First-principles data

| compound | case | theory | remark | result |
|---|---|---|---|---|
| an O vacancy with added Cl near the interface of amorphous SiO2 on β-Ga2O3(-201) | 1.0 Å into the β-Ga2O3 from interface 1 | HISS | one site in one model; not checked against measurements | passivation reaction energy (negative if exothermic) exchanging atoms with Cl2 molecules (Fermi level at mid-gap of β-Ga2O3) -2.45 eV; passivation reaction energy (negative if exothermic) from HCl, releasing 1/2 H2 (Fermi level at mid-gap of β-Ga2O3) -1.43 eV |
| Si dangling bond with two Si back bonds and one O back bond near the Si(001)/Al₂O₃ interface after Cl addition | 0.6 Å into the Si from interface 1, the upper (001) face of Si against Al2O3 | HISS | one site in one model; the site was built around H, so may be tight; a lower structure may be missing; not checked against measurements | ΔE_pass (molecular Cl₂ reference, EF at Si midgap, negative if exothermic) -2.32 eV; HCl passivation energy E_pass with 1/2 H₂ evolved (EF = Ev + Eg/2 of Si, exothermic if negative) -1.30 eV |